According to r2SCAN+rVV10, the Sb_Cd defect in cadmium tin zinc telluride (CdSnZn2Te4) (space group I-4, no. 82) (1 in 4) (remark: doubtful) has a net spin magnetization integrated over the cell of 0.500 Bohr magnetons and a largest on-site spin moment of 0.167 Bohr magnetons.